Crystal, Symmetry, Case, Method, Remark, Result
YZrN2 (yttrium zirconium nitride), P4/mmm, "yttrium-site indium, 1/8 substitution", DFT (LDA), -, density of states within about 0.4 eV of the Fermi energy 0.226 states/eV per atom
ScMnCo2C, P4/mmm, -, DFT (LDA), -, density of states within about 0.4 eV of the Fermi energy 0.847 states/eV per atom; spin polarisation in the vicinity of the Fermi level -39.00 %; maximum local spin moment 1.054 μB; spin-orbit-induced magnetic anisotropy energy (positive for an easy axis) -0.080 meV/atom; magnetocrystalline anisotropy constant K (K > 0 for an easy axis) -1.171 MJ/m³; μ_orb of the most magnetic element 0.053 μB
Sc2Co3Pt, R-3m, "neutral Sc vacancy, 24-atom cell", DFT-PBEsol, -, density of states within about 0.4 eV of the Fermi energy 1.071 states/eV per atom; spin polarisation in the vicinity of the Fermi level -35.59 %; net magnetic moment of the simulation cell (spin only) 11.78 μB; maximum local spin moment 1.272 μB
HfPdGe (hafnium palladium germanide), P6_3mc, "germanium-site indium, 1/12 substitution", DFT-HSE06, -, density of states within about 0.4 eV of the Fermi energy 0.113 states/eV per atom
Sr5InGe2 (strontium indium germanide), Fmmm, "neutral antisite germanium on the indium sublattice, 32-atom supercell", DFT-HSE06, -, density of states within about 0.4 eV of the Fermi energy 0.556 states/eV per atom
SrCaGa4, F-43m, "neutral Sr-on-Ca antisite, 48-atom cell", optB88-vdW, doubtful, density of states within about 0.4 eV of the Fermi energy 0.546 states/eV per atom
Y-Ag-Al compound Y3Ag2Al, P4/mmm, -, r²SCAN-L, -, density of states within about 0.4 eV of the Fermi energy 0.719 states/eV per atom
MgSc2Mn, P4/mmm, "neutral Sc-on-Mg antisite, 32-atom cell", DFT-HSE06, -, density of states within about 0.4 eV of the Fermi energy 0.647 states/eV per atom; spin polarisation in the vicinity of the Fermi level -21.27 %; maximum local spin moment 3.866 μB
LiSr2RuO6, Fm-3m, "neutral Ru vacancy, 40-atom cell", DFT-PBEsol, -, density of states within about 0.4 eV of the Fermi energy 0.631 states/eV per atom
Ti-Mo compound Ti3Mo13, Amm2, "neutral vacant molybdenum site (site 4 of 7), 32-atom supercell", DFT-HSE06, -, density of states within about 0.4 eV of the Fermi energy 0.615 states/eV per atom
Y-Au-In compound Y2AuIn8, Cmmm, -, DFT (LDA), -, density of states within about 0.4 eV of the Fermi energy 0.407 states/eV per atom
Rh2Cu2Zn3, R-3m, -, AM05, -, density of states within about 0.4 eV of the Fermi energy 0.506 states/eV per atom
CsVS3 (cesium vanadium sulfide), P-1, "cesium-site barium, with 25% barium", rev-vdW-DF2, doubtful, density of states within about 0.4 eV of the Fermi energy 0.340 states/eV per atom; spin polarisation in the vicinity of the Fermi level -3.62 %; net magnetic moment of the simulation cell (spin only) 0.976 μB; maximum local spin moment 0.721 μB
W-Co-Pt-Cu compound W2CoPt4Cu, P4/mmm, "neutral antisite platinum on the tungsten sublattice (next to 4 Cu and 8 Pt), 32-atom supercell", DFT-r2SCAN, -, density of states within about 0.4 eV of the Fermi energy 0.893 states/eV per atom; net magnetic moment of the simulation cell (spin only) 0.000 μB; maximum local spin moment 1.903 μB
W3B2 (tungsten boride), P4/mbm, "boron-site gallium, 1/12 substitution", DFT-HSE06, -, density of states within about 0.4 eV of the Fermi energy 0.362 states/eV per atom
ZrIr2Co, C2/m, -, DFT-PBEsol, -, density of states within about 0.4 eV of the Fermi energy 0.983 states/eV per atom; Voigt–Reuss–Hill shear modulus 139.9 GPa; Young's modulus (Voigt–Reuss–Hill average) 357.3 GPa; Poisson's ratio from the Hill-averaged bulk and shear moduli 0.277; longitudinal wave speed c_L in a polycrystal 5.416 km s⁻¹; v_t (polycrystal) 3.009 km s⁻¹